Calculated properties

Nb2AlC MAX phase, Lu substituting for Nb (Lu_Nb), sublattice concentration 1/16 by HSE06 → substitution energy 0.7 eV
Ti2AlC MAX phase (P6_3/mmc), Au substituting for Ti (Au_Ti), sublattice concentration 1/16 by r2SCAN+rVV10 → substitution energy 3.5 eV
Mg3Y2Cu (R-3m), Ag substituting for Cu, 1 in 4 by MACE-MPA-0 (machine-learned potential) → substitution energy -0.5 eV
2H-NbS2, C substituting for S (C_S), sublattice concentration 1/16 by LDA (remark: doubtful: it includes the strain energy of another functional's geometry) → substitution energy 3.2 eV